Calculated properties

[r2SCAN with semicore states] non-crystalline In–Ga–Zn oxide with [In]:[Ga]:[Zn] = 10:1:1, In atom (bonded to 6 O at 2.07 to 2.56 Å), defect-free, quenched sample 5 (remark: such values missed their lab check, which had only other elements; a learned potential made the glass): ¹¹⁵In NMR quadrupolar coupling parameter C_Q = -209 MHz